Computed values

We ran PBEsol on the (110) surface of Pt5Zn [P4/mmm] (9.7 Å film) and found that its surface energy is 2.13 J/m2. We ran WC on a neutral Cd vacancy (site 1 of 3) in Cd3Zn4O7 [Cm] (28-atom cell) and found that its calculated widest gap near the Fermi level is 0.317 eV and its calculated gap between filled and empty levels is 0.000 eV. We ran HSE03 on a (101)-oriented surface of intermetallic La$_{4}$PdNi [P4/mcc] (thickness t = 7.1 Å) (remark: doubtful: it includes the strain energy of another functional's geometry) and found that its surface energy is 0.76 J/m2. When ordered PbSe$_{0.375}$Te$_{0.625}$ [P-4m2] is calculated with r²SCAN, the lattice constant a is 6.418 Å and the lattice constant c is 12.80 Å. When Ga$_{3}$NAsSb [Cm] is calculated with PBEsol, the density of states within about 0.2 eV of the Fermi level is 0.121 states/eV per atom, the shear modulus (Hill average) is 41.76 GPa, the Young's modulus (Hill average) is 106.4 GPa, the Poisson's ratio (Hill average) is 0.274, the longitudinal speed of sound in a polycrystal is 4.781 km/s and the transverse speed of sound in a polycrystal is 2.666 km/s. We ran HSE06 on the point defect Ge$_{\mathrm{Se}}^{×}$ in La$_{5}$GeSe$_{4}$ [I4/m] (30-atom supercell, referenced to the pure elements) (remark: doubtful: it includes the strain energy of another functional's geometry) and found that its formation energy is 2.04 eV. We ran HSE06 on a (100)-oriented surface of barium strontium oxide BaSr$_{2}$O$_{3}$ [Immm] (thickness t = 3.7 Å) and found that its ionization potential is 3.83 eV. We ran HSE06+D3 on TiSn4Se10 [C2/m] and found that its mean spacing of the layers is 6.307 Å.